Si–N bond cleavage in Si(CH3)(OH)2-NHSiH3 (a cluster model of SiCN) by F⁻ in aqueous solution (with 3 extra explicit water molecules and 1 M etchant, via an associative route) was studied in ωB97M-V/SMD//B3LYP-D4 (remark: this method missed its lab check), where its electronic energy of the reactant complex relative to the separated reactants equals -59.6 kJ/mol, its electronic energy of the first transition state relative to the separated reactants (Si-F forms) equals -22.1 kJ/mol, its electronic energy of the first intermediate relative to the separated reactants (adduct) equals -38.1 kJ/mol, its electronic energy of the second transition state relative to the separated reactants (H transfer) equals 6.3 kJ/mol, its electronic energy of the second intermediate relative to the separated reactants (adduct) equals -9.9 kJ/mol and its electronic energy of the third transition state relative to the separated reactants (Si-N breaks and H transfer) equals -5.8 kJ/mol.

Within ωB97M-V/SMD//B3LYP-D4, the oxidation by the HO2⁻ anion in water of the Ge-Si bond in a Ge(OSiH3)3-SiH3 cluster representing SiGe with a native oxide layer (explicit solvation by 3 extra waters, 1 molar etchant, oxidation in more than one elementary step) (remark: this method missed its lab check) is found to have an electronic energy of the reactant complex relative to the separated reactants of -41.3 kJ/mol, an electronic energy of the first intermediate relative to the separated reactants (adduct) of -82.0 kJ/mol, an electronic energy of the second transition state relative to the separated reactants (Si-O forms and Ge-O breaks) of -55.5 kJ/mol, an electronic energy of the second intermediate relative to the separated reactants (with the bond whole) of -78.9 kJ/mol, an electronic energy of the third transition state relative to the separated reactants (Ge-Si breaks) of -82.0 kJ/mol and an electronic energy of the third intermediate relative to the separated reactants (with the bond broken and nothing in its place) of -146.7 kJ/mol.

Sn–O bond cleavage in Sn(OH)3-OSn(OH)3 (a cluster model of SnO2) by F⁻ in aqueous solution (6 additional explicit water molecules, 1 M etchant, pathway in which the metal first binds the incoming group) was studied in ωB97M-V/SMD//B3LYP-D4 (remark: this method missed its lab check; includes the metal's uptake of water; the metal may hold too few waters; forms with a further bridge, which can be much lower, were left out), where its electronic energy of the reactant complex relative to the separated reactants equals -205.2 kJ/mol, its electronic energy of the first transition state relative to the separated reactants (Sn-F forms and H transfer) equals -154.9 kJ/mol, its electronic energy of the first intermediate relative to the separated reactants (with the bond whole and a new group other than water on the metal) equals -230.0 kJ/mol, its electronic energy of the second transition state relative to the separated reactants (H transfer) equals -150.7 kJ/mol, its electronic energy of the second intermediate relative to the separated reactants (with the bond whole and a new group other than water on the metal) equals -162.9 kJ/mol and its electronic energy of the product complex relative to the separated reactants equals -179.1 kJ/mol.

the aqueous cleavage of the Si-C bond of SiF3-CH2CH2SiH3 (a cluster model of SiC or SiCO) by water (3 further explicit waters, in pure water, associative path) was studied in ωB97M-V/SMD//B3LYP-D4 (remark: this method missed its lab check), where its electronic energy of the reactant complex relative to the separated reactants equals -20.7 kJ/mol, its electronic energy of the first transition state relative to the separated reactants (Si-O forms and 2 H transfers) equals 8.5 kJ/mol, its electronic energy of the intermediate relative to the separated reactants (adduct) equals -20.8 kJ/mol, its electronic energy of the second transition state relative to the separated reactants (Si-C breaks and 3 H transfers) equals 102.4 kJ/mol and its electronic energy of the product complex relative to the separated reactants equals -119.1 kJ/mol.

the aqueous cleavage of the Si-Si bond of Si(OH)3-SiH2CH3 (a cluster model of carbon-doped silicon) by OH⁻ (with 3 extra explicit water molecules and 1 M etchant, via an associative route) was studied in ωB97M-V/SMD//B3LYP-D4 (remark: this method missed its lab check), where its electronic energy of the reactant complex relative to the separated reactants equals -84.6 kJ/mol, its electronic energy of the first transition state relative to the separated reactants (Si-O forms) equals -43.0 kJ/mol, its electronic energy of the intermediate relative to the separated reactants (adduct) equals -65.8 kJ/mol, its electronic energy of the second transition state relative to the separated reactants (Si-Si breaks and H transfer) equals -38.1 kJ/mol and its electronic energy of the product complex relative to the separated reactants equals -191.7 kJ/mol.

Within ωB97M-V/SMD//B3LYP-D4, Si-N bond breaking by H2O (HF-assisted, aqueous, Si3N4 cluster model Si(NHSiH3)3-NH2) (with 3 extra explicit water molecules and 1 M etchant, via an associative route) (remark: this method missed its lab check) is found to have an electronic energy of the reactant complex relative to the separated reactants of -66.6 kJ/mol, an electronic energy of the first transition state relative to the separated reactants (Si-O forms and H transfer) of -37.4 kJ/mol, an electronic energy of the intermediate relative to the separated reactants (adduct) of -69.4 kJ/mol, an electronic energy of the second transition state relative to the separated reactants (Si-N breaks) of -61.5 kJ/mol and an electronic energy of the product complex relative to the separated reactants of -129.6 kJ/mol.

the Si(OH)2F-SiH3 + HO2⁻ reaction in water (Si–Si bond oxidation, silicon cluster model) (explicit solvation by 3 extra waters, 1 molar etchant, oxidation in more than one elementary step) was studied in ωB97M-V/SMD//B3LYP-D4 (remark: this method missed its lab check), where its electronic energy of the reactant complex relative to the separated reactants equals -86.5 kJ/mol, its electronic energy of the first transition state relative to the separated reactants (Si-O forms) equals -65.7 kJ/mol, its electronic energy of the intermediate relative to the separated reactants (adduct) equals -101.0 kJ/mol, its electronic energy of the second transition state relative to the separated reactants (Si-O forms, Si-Si breaks, O-O breaks and H transfer) equals -60.9 kJ/mol and its electronic energy of the product complex relative to the separated reactants equals -637.1 kJ/mol.

Within ωB97M-V/SMD//B3LYP-D4, the aqueous cleavage of the Si-O bond of Si(OSiH3)3-OSiH3 (a cluster model of SiO2) by HF (3 further explicit waters, etchant at 1 mol/L, associative path) (remark: this method missed its lab check) is found to have an electronic energy of the reactant complex relative to the separated reactants of -28.0 kJ/mol, an electronic energy of the first transition state relative to the separated reactants (Si-F forms and H transfer) of -10.2 kJ/mol, an electronic energy of the first intermediate relative to the separated reactants (adduct) of -23.4 kJ/mol, an electronic energy of the second transition state relative to the separated reactants (H transfer) of -18.9 kJ/mol, an electronic energy of the second intermediate relative to the separated reactants (adduct) of -25.5 kJ/mol and an electronic energy of the third transition state relative to the separated reactants (Si-O breaks) of -22.3 kJ/mol.

Within ωB97M-V/SMD//B3LYP-D4, the aqueous cleavage of the Ga-O bond of Ga(OH)2(H2O)-OGa(OH)2(H2O) (a cluster model of Ga2O3) by F⁻ (3 further explicit waters, etchant at 1 mol/L, a path on which the metal first binds the new group) (remark: this method missed its lab check; includes the metal's uptake of water; the metal may hold too few waters; forms with a further bridge, which can be much lower, were left out) is found to have an electronic energy of the reactant complex relative to the separated reactants of -93.3 kJ/mol, an electronic energy of the first transition state relative to the separated reactants (Ga-F forms) of -69.8 kJ/mol, an electronic energy of the intermediate relative to the separated reactants (with the bond whole and a new group other than water on the metal) of -108.3 kJ/mol, an electronic energy of the second transition state relative to the separated reactants (Ga-O breaks) of -86.2 kJ/mol and an electronic energy of the product complex relative to the separated reactants of -99.0 kJ/mol.

Within ωB97M-V/SMD//B3LYP-D4, the aqueous cleavage of the Ti-N bond of Ti(OH)3-NHTi(OH)3 (a cluster model of the oxidised surface of a nitride of Ti) by HF2⁻ with NH4⁺ (microsolvated by 3 additional H2O, c(preassociated etchant) = 1 mol/L, entering ligand first adds to the metal center) (remark: this method missed its lab check; includes the metal's uptake of water; the metal may hold too few waters; forms with a further bridge, which can be much lower, were left out) is found to have an electronic energy of the reactant complex relative to the separated reactants of -88.9 kJ/mol, an electronic energy of the first transition state relative to the separated reactants (Ti-F forms and H transfer) of -65.5 kJ/mol, an electronic energy of the first intermediate relative to the separated reactants (with the bond whole and a new group other than water on the metal) of -144.0 kJ/mol, an electronic energy of the second transition state relative to the separated reactants (Ti-F forms) of -108.2 kJ/mol, an electronic energy of the second intermediate relative to the separated reactants (with the bond whole and a new group other than water on the metal) of -166.4 kJ/mol and an electronic energy of the third transition state relative to the separated reactants (Ti-N breaks) of -121.0 kJ/mol.

Within ωB97M-V/SMD//B3LYP-D4, the splitting of Ge(SiH3)(OH)2-SiH3 (model cluster for SiGe) at its Ge–Si bond by the OH⁻ anion together with the N(CH3)4⁺ cation in aqueous medium (microsolvated by 3 additional H2O, c(preassociated etchant) = 1 mol/L, associative path) (remark: this method missed its lab check) is found to have an electronic energy of the reactant complex relative to the separated reactants of -64.8 kJ/mol, an electronic energy of the first transition state relative to the separated reactants (Ge-O forms and 2 H transfers) of -29.5 kJ/mol, an electronic energy of the first intermediate relative to the separated reactants (adduct) of -53.0 kJ/mol, an electronic energy of the second transition state relative to the separated reactants (Ge-Si breaks) of -11.1 kJ/mol, an electronic energy of the second intermediate relative to the separated reactants (with the bond broken and a new group on the center) of -10.6 kJ/mol and an electronic energy of the third transition state relative to the separated reactants (H transfer) of 11.3 kJ/mol.

Within ωB97M-V/SMD//B3LYP-D4, the aqueous cleavage of the Hf-O bond of Hf(OH)3-OTi(OH)3 (a cluster model of doped or mixed HfO2) by OH⁻ (hydrolytic pathway, 1 M etchant, 3 added explicit waters) (remark: this method missed its lab check; includes the metal's uptake of water; the metal may hold too few waters; forms with a further bridge, which can be much lower, were left out) is found to have an electronic energy of the reactant complex relative to the separated reactants of -180.4 kJ/mol, an electronic energy of the transition state relative to the separated reactants (Hf-O breaks) of -123.9 kJ/mol and an electronic energy of the product complex relative to the separated reactants of -155.3 kJ/mol.

Within ωB97M-V/SMD//B3LYP-D4, the aqueous cleavage of the Si-O bond of Si(OH)F2-OSiH3 (a cluster model of SiO2) by acetic acid (3 further explicit waters, etchant at 1 mol/L, associative path) (remark: this method missed its lab check) is found to have an electronic energy of the reactant complex relative to the separated reactants of -45.7 kJ/mol, an electronic energy of the first transition state relative to the separated reactants (Si-O forms) of -25.6 kJ/mol, an electronic energy of the intermediate relative to the separated reactants (adduct) of -31.8 kJ/mol, an electronic energy of the second transition state relative to the separated reactants (Si-O breaks and 2 H transfers) of 17.2 kJ/mol and an electronic energy of the product complex relative to the separated reactants of -11.2 kJ/mol.

Within ωB97M-V/SMD//B3LYP-D4, the aqueous cleavage of the Ge-Ge bond of Ge(GeH3)(OH)2-GeH3 (a cluster model of germanium) by two HF (microsolvated by 3 additional H2O, c(preassociated etchant) = 1 mol/L, associative path) (remark: this method missed its lab check) is found to have an electronic energy of the reactant complex relative to the separated reactants of -46.1 kJ/mol, an electronic energy of the first transition state relative to the separated reactants (Ge-F forms and 2 H transfers) of -1.9 kJ/mol, an electronic energy of the intermediate relative to the separated reactants (adduct) of -13.6 kJ/mol, an electronic energy of the second transition state relative to the separated reactants (Ge-Ge breaks and 3 H transfers) of 79.3 kJ/mol and an electronic energy of the product complex relative to the separated reactants of -63.3 kJ/mol.

Si–N bond cleavage in the silicon nitride cluster model SiF3-NHSiH3 by HF with HCl in aqueous solution (microsolvated by 3 additional H2O, c(preassociated etchant) = 1 mol/L, associative path) was studied in ωB97M-V/SMD//B3LYP-D4 (remark: this method missed its lab check), where its electronic energy of the reactant complex relative to the separated reactants equals -31.0 kJ/mol, its electronic energy of the first transition state relative to the separated reactants (Si-F forms) equals -26.0 kJ/mol, its electronic energy of the first intermediate relative to the separated reactants (adduct) equals -63.9 kJ/mol, its electronic energy of the second transition state relative to the separated reactants (H transfer) equals -58.9 kJ/mol, its electronic energy of the second intermediate relative to the separated reactants (adduct) equals -101.3 kJ/mol and its electronic energy of the third transition state relative to the separated reactants (Si-O forms and H transfer) equals -95.0 kJ/mol.

Within ωB97M-V/SMD//B3LYP-D4, the aqueous oxidation of the Si-H bond of Si(NH2)3-H (a cluster model of hydrogen-rich nitride or polysilazane) by peracetic acid (explicit solvation by 3 extra waters, 1 molar etchant, oxidation in more than one elementary step) (remark: this method missed its lab check) is found to have an electronic energy of the reactant complex relative to the separated reactants of -45.2 kJ/mol, an electronic energy of the intermediate relative to the separated reactants (adduct) of -97.1 kJ/mol, an electronic energy of the second transition state relative to the separated reactants (H-O forms, Si-H breaks and O-O breaks) of -32.0 kJ/mol and an electronic energy of the product complex relative to the separated reactants of -610.2 kJ/mol.

Within ωB97M-V/SMD//B3LYP-D4, the aqueous-phase reaction of H2O with Si(OH)3-SiH3 (Si cluster model) that breaks the Si-Si bond (no further explicit waters, etchant at 1 mol/L, direct path with no adduct) (remark: this method missed its lab check) is found to have an electronic energy of the reactant complex relative to the separated reactants of -19.3 kJ/mol, an electronic energy of the transition state relative to the separated reactants (Si-O forms, Si-Si breaks and H transfer) of 119.5 kJ/mol and an electronic energy of the product complex relative to the separated reactants of -124.6 kJ/mol.

Within ωB97M-V/SMD//B3LYP-D4, In–O bond cleavage in In(OH)F(H2O)-OIn(OH)2(H2O) (a cluster model of In2O3) by F⁻ in aqueous solution (3 additional explicit water molecules, 1 M etchant, pathway in which the metal first binds the incoming group) (remark: this method missed its lab check; includes the metal's uptake of water; the metal may hold too few waters; forms with a further bridge, which can be much lower, were left out) is found to have an electronic energy of the reactant complex relative to the separated reactants of -132.2 kJ/mol, an electronic energy of the first transition state relative to the separated reactants (In-F forms) of -101.6 kJ/mol, an electronic energy of the intermediate relative to the separated reactants (with the bond whole and a new group other than water on the metal) of -142.8 kJ/mol, an electronic energy of the second transition state relative to the separated reactants (In-O breaks) of -100.3 kJ/mol and an electronic energy of the product complex relative to the separated reactants of -101.9 kJ/mol.

Within ωB97M-V/SMD//B3LYP-D4, the aqueous cleavage of the Si-N bond of Si(OH)2-NH in the ring Si(OH)2NH(SiH2NH) (a cluster model of silicon nitride) by water (3 additional explicit water molecules, pure water, associative mechanism) (remark: this method missed its lab check) is found to have an electronic energy of the reactant complex relative to the separated reactants of -36.9 kJ/mol, an electronic energy of the first transition state relative to the separated reactants (Si-O forms) of -20.4 kJ/mol, an electronic energy of the intermediate relative to the separated reactants (adduct) of -24.1 kJ/mol, an electronic energy of the second transition state relative to the separated reactants (Si-N breaks and 3 H transfers) of -19.6 kJ/mol and an electronic energy of the product complex relative to the separated reactants of -147.0 kJ/mol.

Within ωB97M-V/SMD//B3LYP-D4, In–O bond cleavage in In(OH)2(H2O)-OIn(OH)2(H2O) (a cluster model of In2O3) by Cl⁻ in aqueous solution (3 additional explicit water molecules, 1 M etchant, pathway in which the metal first binds the incoming group) (remark: this method missed its lab check; includes the metal's uptake of water; the metal may hold too few waters; forms with a further bridge, which can be much lower, were left out) is found to have an electronic energy of the reactant complex relative to the separated reactants of -100.1 kJ/mol, an electronic energy of the first transition state relative to the separated reactants (In-Cl forms) of -90.0 kJ/mol, an electronic energy of the intermediate relative to the separated reactants (with the bond whole and a new group other than water on the metal) of -125.3 kJ/mol, an electronic energy of the second transition state relative to the separated reactants (In-O breaks) of -73.0 kJ/mol and an electronic energy of the product complex relative to the separated reactants of -81.9 kJ/mol.

the aqueous cleavage of the In-O bond of In(OH)2(H2O)-OZn(OH)(H2O)2 (a cluster model of an oxide of In, Ga, Zn or Sn, such as IGZO or ITO) by water (neat H₂O, hydrolytic route, 3 added explicit H₂O) was studied in ωB97M-V/SMD//B3LYP-D4 (remark: this method missed its lab check; includes the metal's uptake of water; the metal may hold too few waters; forms with a further bridge, which can be much lower, were left out), where its electronic energy of the reactant complex relative to the separated reactants equals -73.5 kJ/mol, its electronic energy of the transition state relative to the separated reactants (In-O breaks) equals -28.5 kJ/mol and its electronic energy of the product complex relative to the separated reactants equals -48.9 kJ/mol.

the aqueous cleavage of the B-O bond of B(OH)2-OSi(OH)3 (a cluster model of borosilicate glass) by water (helped by ethylenediamine) (with 3 extra explicit water molecules and 1 M etchant, via an associative route) was studied in ωB97M-V/SMD//B3LYP-D4 (remark: this method missed its lab check), where its electronic energy of the reactant complex relative to the separated reactants equals -75.1 kJ/mol, its electronic energy of the first transition state relative to the separated reactants (B-O forms) equals -43.8 kJ/mol, its electronic energy of the first intermediate relative to the separated reactants (adduct) equals -50.8 kJ/mol, its electronic energy of the second transition state relative to the separated reactants (2 H transfers) equals -38.6 kJ/mol, its electronic energy of the second intermediate relative to the separated reactants (adduct) equals -95.8 kJ/mol and its electronic energy of the third transition state relative to the separated reactants (B-O breaks) equals -50.5 kJ/mol.

Within ωB97M-V/SMD//B3LYP-D4, the aqueous Ge(OH)3-OSiH3 + HF reaction (Ge–O cleavage, SiGe oxide cluster model) (with 3 extra explicit water molecules and 1 M etchant, via an associative route) (remark: this method missed its lab check) is found to have an electronic energy of the reactant complex relative to the separated reactants of -37.1 kJ/mol, an electronic energy of the first transition state relative to the separated reactants (Ge-F forms and 2 H transfers) of -29.3 kJ/mol, an electronic energy of the first intermediate relative to the separated reactants (adduct) of -55.0 kJ/mol, an electronic energy of the second transition state relative to the separated reactants (H transfer) of -40.7 kJ/mol, an electronic energy of the second intermediate relative to the separated reactants (adduct) of -45.6 kJ/mol and an electronic energy of the third transition state relative to the separated reactants (Ge-O breaks) of -37.4 kJ/mol.

the aqueous oxidation of the Si-H bond of Si(SiH3)2(OH)-H (a cluster model of silicon) by H2O2 (3 further explicit waters, etchant at 1 mol/L, multistep oxidation) was studied in ωB97M-V/SMD//B3LYP-D4 (remark: this method missed its lab check), where its electronic energy of the reactant complex relative to the separated reactants equals -37.3 kJ/mol, its electronic energy of the first transition state relative to the separated reactants (Si-O forms and 3 H transfers) equals 34.8 kJ/mol, its electronic energy of the intermediate relative to the separated reactants (adduct) equals -8.6 kJ/mol and its electronic energy of the product complex relative to the separated reactants equals -481.4 kJ/mol.

the aqueous cleavage of the Ge-O bond of Ge(OH)3-OGe(OH)3 (a cluster model of GeO2) by H2SO4 (3 further explicit waters, etchant at 1 mol/L, its parts already together, associative path) was studied in ωB97M-V/SMD//B3LYP-D4 (remark: this method missed its lab check), where its electronic energy of the reactant complex relative to the separated reactants equals -69.0 kJ/mol, its electronic energy of the first transition state relative to the separated reactants (Ge-O forms and H transfer) equals -42.7 kJ/mol, its electronic energy of the first intermediate relative to the separated reactants (adduct) equals -73.6 kJ/mol, its electronic energy of the second transition state relative to the separated reactants (H transfer) equals -41.7 kJ/mol, its electronic energy of the second intermediate relative to the separated reactants (adduct) equals -47.6 kJ/mol and its electronic energy of the third transition state relative to the separated reactants (H transfer) equals -35.5 kJ/mol.

Within ωB97M-V/SMD//B3LYP-D4, the aqueous oxidation of the Si-H bond of Si-H at a corner of a ten-atom cage cut from silicon and capped with H, as on a (111) face (a cluster model of silicon) by HO2⁻ (explicit solvation by 3 extra waters, 1 molar etchant, oxidation in more than one elementary step) (remark: this method missed its lab check) is found to have an electronic energy of the reactant complex relative to the separated reactants of -25.8 kJ/mol, an electronic energy of the first transition state relative to the separated reactants (Si-O forms) of -26.5 kJ/mol, an electronic energy of the intermediate relative to the separated reactants (adduct) of -44.9 kJ/mol and an electronic energy of the product complex relative to the separated reactants of -467.2 kJ/mol.

H3PO4-mediated Si–N bond cleavage in the Si(NH2)2(OH)-N(SiH3)2 cluster model of SiN_x in water (with 3 extra explicit water molecules and 1 M etchant, via an associative route) was studied in ωB97M-V/SMD//B3LYP-D4 (remark: this method missed its lab check), where its electronic energy of the reactant complex relative to the separated reactants equals -74.8 kJ/mol, its electronic energy of the first transition state relative to the separated reactants (Si-O forms) equals -75.6 kJ/mol, its electronic energy of the first intermediate relative to the separated reactants (adduct) equals -107.9 kJ/mol, its electronic energy of the second transition state relative to the separated reactants (H transfer) equals -68.1 kJ/mol, its electronic energy of the second intermediate relative to the separated reactants (adduct) equals -99.4 kJ/mol and its electronic energy of the third transition state relative to the separated reactants (Si-N breaks) equals -88.9 kJ/mol.

Within ωB97M-V/SMD//B3LYP-D4, hydrolytic cleavage of the tin–oxygen bond of the SnO2 model compound Sn(OH)3-OSn(OH)3 by H2O in an aqueous medium (no further explicit waters, etchant at 1 mol/L, hydrolysis) (remark: this method missed its lab check; includes the metal's uptake of water; the metal may hold too few waters; forms with a further bridge, which can be much lower, were left out) is found to have an electronic energy of the reactant complex relative to the separated reactants of -48.6 kJ/mol, an electronic energy of the transition state relative to the separated reactants (Sn-O breaks) of -18.4 kJ/mol and an electronic energy of the product complex relative to the separated reactants of -23.8 kJ/mol.

Within ωB97M-V/SMD//B3LYP-D4, the aqueous etch step in which H2O, aided by the H2PO4⁻ ion, breaks the Si-O bond of the SiO2 model cluster Si(OSiH3)2F-OSiH3 (with 3 extra explicit water molecules and 1 M etchant, via an associative route) (remark: this method missed its lab check) is found to have an electronic energy of the reactant complex relative to the separated reactants of -38.7 kJ/mol, an electronic energy of the first transition state relative to the separated reactants (Si-O forms) of -17.5 kJ/mol, an electronic energy of the first intermediate relative to the separated reactants (adduct) of -32.9 kJ/mol, an electronic energy of the second transition state relative to the separated reactants (H transfer) of -25.4 kJ/mol, an electronic energy of the second intermediate relative to the separated reactants (adduct) of -32.3 kJ/mol and an electronic energy of the third transition state relative to the separated reactants (H transfer) of -17.3 kJ/mol.

Si-N bond breaking by H2O (NH3-assisted, aqueous, Si3N4 cluster model Si(NH2)2F-NHSiH3) (with 3 extra explicit water molecules and 1 M etchant, via an associative route) was studied in ωB97M-V/SMD//B3LYP-D4 (remark: this method missed its lab check), where its electronic energy of the reactant complex relative to the separated reactants equals -37.2 kJ/mol, its electronic energy of the first transition state relative to the separated reactants (Si-O forms and H transfer) equals -23.1 kJ/mol, its electronic energy of the first intermediate relative to the separated reactants (adduct) equals -57.3 kJ/mol, its electronic energy of the second transition state relative to the separated reactants (H transfer) equals -43.4 kJ/mol, its electronic energy of the second intermediate relative to the separated reactants (adduct) equals -98.0 kJ/mol and its electronic energy of the third transition state relative to the separated reactants (H transfer) equals -72.3 kJ/mol.

Within ωB97M-V/SMD//B3LYP-D4, water-induced Si–O bond rupture facilitated by aqueous H3PO4 in the organosilicate low-k model compound Si(OSiH3)2(CH3)-OSiH3 (with 3 extra explicit water molecules and 1 M etchant, via an associative route) (remark: this method missed its lab check) is found to have an electronic energy of the reactant complex relative to the separated reactants of -39.1 kJ/mol, an electronic energy of the first transition state relative to the separated reactants (Si-O forms and 2 H transfers) of 38.2 kJ/mol, an electronic energy of the intermediate relative to the separated reactants (adduct) of 34.6 kJ/mol, an electronic energy of the second transition state relative to the separated reactants (Si-O breaks and 2 H transfers) of 36.4 kJ/mol and an electronic energy of the product complex relative to the separated reactants of -29.1 kJ/mol.

Within ωB97M-V/SMD//B3LYP-D4, the aqueous oxidation of the Si-Si bond of Si(SiH3)F2-SiH3 (a cluster model of silicon) by Cl2 (3 further explicit waters, etchant at 1 mol/L, multistep oxidation) (remark: this method missed its lab check) is found to have an electronic energy of the reactant complex relative to the separated reactants of -34.7 kJ/mol, an electronic energy of the first transition state relative to the separated reactants (Si-O forms and H transfer) of -3.2 kJ/mol, an electronic energy of the intermediate relative to the separated reactants (adduct) of -29.3 kJ/mol, an electronic energy of the second transition state relative to the separated reactants (Si-Cl forms, Si-Si breaks and Cl-Cl breaks) of -4.6 kJ/mol and an electronic energy of the product complex relative to the separated reactants of -477.2 kJ/mol.